Compound & System & Method & Remark & Initial-state Zn 1s binding-energy shift (relative to its element's mean in the defect-free film) [eV] & Initial-state Zn 1s binding-energy shift (relative to the same atom without the defect) [eV] \\
\hline
amorphous phase of InGaZnO$_4$ (270 K/ps quench) & Zn atom (bonded to 3 O; to 4 O without the defect; 1.87 Å from the defect) at an O vacancy (charge 0; the missing O was bonded to 1 Ga and 2 Zn; nearest metals Ga at 1.5 Å, Zn at 1.7 Å, Zn at 1.9 Å, Ga at 2.7 Å and Ga at 2.7 Å) & r²SCAN & not checked against measurements; a learned potential made the glass; includes a lasting rearrangement of the glass; with the core hole its sign may differ & 0.94 & 1.03 \\